Simulation summary

At the MACE-MPA-0 (machine-learned potential) level, tetragonal Ge5SSe2Te2 [I4mm, no. 107] shows a volume of 24.6 Å³ per atom.

At the GGA-PBEsol level, orthorhombic Li6Po2Te [Immm, no. 71] shows a volume of 23.7 Å³ per atom.